v2-sregTM predicts that Nb2NiBi (space group P21/m) (-0.5% biaxial strain in the (010) plane) has an electronic density of states near the Fermi level (within about 0.2 eV) of 0.840 states/eV per atom.